DFT results

r²SCAN predicts that In₂(CN₂)₃ [R3̄c, rhombohedral] (at 600 K) has a median free path (heat carriers) of 23 nm and a median lifetime (heat carriers) of 6.8 ps.
r²SCAN gives Gd4MgIr [F-43m] a quadrupole coupling size (Ir) of 505 MHz and a highest NQR line (Ir) of 255 MHz.
r2SCAN with HSE06 band edges predicts that P_Si in 4H-SiC [P6₃mc, hexagonal] (site 2a at 0 0 0) (remark: further charges may be stable) has a transition level above valence band (+1/0) of 3.09 eV. Experimentally, SiC (4H, P63mc) has a defect level below the conduction band of 120 meV (for P, donor, cubic Si site).
r2SCAN+rVV10 gives CuNb₂Se₄S₂ [C2/m, monoclinic] a nearest neighbours (Cu–S) of 2.26 Å, a nearest neighbours (Cu–Se) of 2.41 Å, a nearest neighbours (Nb–S) of 2.47 Å and a nearest neighbours (Nb–Se) of 2.62 Å.